hybrid DFT (HSE06) run on CaScO(AsO₄) (C2/c), (100) facet, O-terminated, with O and CaScOAs beneath, from the bulk band edges finished: ionisation energy = 7.5 eV